First-principles data

compound; case; theory; result
the first intermediate in the aqueous cleavage of the Si-O bond of SiF3-OSiH3 (a cluster model of SiO2) by water; "6 further explicit waters, in pure water, associative path; at this point: adduct"; ωB97M-V/SMD//B3LYP-D4; "Si-O Wiberg bond order (bond to the leaving group) 0.67; IAO-derived charge of the silicon center 2.02 e; IAO charge on the leaving O -1.01 e"
the first transition state in the aqueous cleavage of the Si-O bond of Si(CH3)(OH)2-OSiH3 (a cluster model of a low-k organosilicate) by water; "4 further explicit waters, in pure water, associative path; at this point: Si-O forms and 2 H transfers"; ωB97M-V/SMD//B3LYP-D4; "Si-O Wiberg bond order (bond to the leaving group) 0.53; IAO-derived charge of the silicon center 1.77 e; IAO charge on the leaving O -1.05 e; WBI of the forming Si–O bond 0.49"
the first transition state in the aqueous cleavage of the Si-O bond of Si-OH at a corner of the cube Si8O12, whose other corners bear H (a cluster model of SiO2) by F⁻; "3 further explicit waters, etchant at 1 mol/L, associative path; at this point: Si-F forms"; ωB97M-V/SMD//B3LYP-D4; "Si-O Wiberg bond order (bond to the leaving group) 0.77; IAO-derived charge of the silicon center 1.92 e; IAO charge on the leaving O -0.91 e; WBI of the forming Si–F bond 0.20"
second transition state in the aqueous cleavage of the Si-O bond of Si(C(CH3)3)(CH3)2-OSiH3 (a cluster model of a silylated oxide or low-k film) by F⁻; "3 further explicit waters, etchant at 1 mol/L, associative path; at this point: Si-O breaks"; ωB97M-V/SMD//B3LYP-D4; "Si-O Wiberg bond order (bond to the leaving group) 0.23; IAO-derived charge of the silicon center 1.53 e; IAO charge on the leaving O -1.02 e"
third intermediate in the aqueous cleavage of the Si-O bond of Si(OSi(OH)3)F2-OSi(OH)3 (a cluster model of SiO2) by water (helped by H3PO4); "3 further explicit waters, etchant at 1 mol/L, associative path; at this point: adduct"; ωB97M-V/SMD//B3LYP-D4; "Si-O Wiberg bond order (bond to the leaving group) 0.36; IAO-derived charge of the silicon center 2.00 e; IAO charge on the leaving O -0.86 e"
first transition state in the aqueous cleavage of the Si-O bond of Si(OH)3-OC2H5 (a cluster model of deposited SiO2) by water; "3 further explicit waters, in pure water, associative path; at this point: Si-O forms"; ωB97M-V/SMD//B3LYP-D4; "Si-O Wiberg bond order (bond to the leaving group) 0.68; IAO-derived charge of the silicon center 1.89 e; IAO charge on the leaving O -0.74 e; WBI of the forming Si–O bond 0.26"
the first intermediate in the aqueous cleavage of the Si-O bond of Si(OH)3-OB(OH)2 (a cluster model of borosilicate glass) by two HF; "3 further explicit waters, etchant at 1 mol/L, its parts already together, associative path; at this point: adduct"; ωB97M-V/SMD//B3LYP-D4; "Si-O Wiberg bond order (bond to the leaving group) 0.50; IAO-derived charge of the silicon center 1.93 e; IAO charge on the leaving O -0.84 e; WBI of the newly formed Si–F bond 0.49"
third transition state in the aqueous cleavage of the Si-O bond of Si(OH)3-OAs(OH)2 (a cluster model of arsenic-doped oxide) by HF with H3PO4; "3 further explicit waters, etchant at 1 mol/L, its parts already together, associative path; at this point: Si-O breaks"; ωB97M-V/SMD//B3LYP-D4; "Si-O Wiberg bond order (bond to the leaving group) 0.28; IAO-derived charge of the silicon center 1.94 e; IAO charge on the leaving O -0.79 e"
first intermediate in the aqueous cleavage of the Si-O bond of Si(CH3)F2-OSiH3 (a cluster model of a low-k organosilicate) by water (helped by H3PO4); "3 further explicit waters, etchant at 1 mol/L, associative path; at this point: adduct"; ωB97M-V/SMD//B3LYP-D4; "Si-O Wiberg bond order (bond to the leaving group) 0.66; IAO-derived charge of the silicon center 1.88 e; IAO charge on the leaving O -0.99 e"
the intermediate in the aqueous cleavage of the Si-O bond of Si(OH)2-O in the ring Si(OH)2O(SiH2O)2 (a cluster model of strained SiO2) by H2PO4⁻; "3 further explicit waters, etchant at 1 mol/L, associative path; at this point: adduct"; ωB97M-V/SMD//B3LYP-D4; "Si-O Wiberg bond order (bond to the leaving group) 0.66; IAO-derived charge of the silicon center 1.86 e; IAO charge on the leaving O -1.02 e"
first transition state in aqueous cleavage of the Si-O bond of Si(CH3)(OH)2-OSiH3 (cluster model of a low-k organosilicate) by HF; "6 further explicit waters, etchant at 1 mol/L, associative path; at this point: Si-F forms"; ωB97M-V/SMD//B3LYP-D4; "Si-O Wiberg bond order (bond to the leaving group) 0.65; IAO-derived charge of the silicon center 1.81 e; IAO charge on the leaving O -1.03 e; WBI of the forming Si–F bond 0.19"
first intermediate in the aqueous cleavage of the Si-O bond of Si(OH)3-OAl(OH)2(H2O) (a cluster model of a silicate of Al) by water (helped by H3PO4); "3 further explicit waters, etchant at 1 mol/L, associative path; at this point: adduct"; ωB97M-V/SMD//B3LYP-D4; "Si-O Wiberg bond order (bond to the leaving group) 0.55; IAO charge on the leaving O -0.86 e"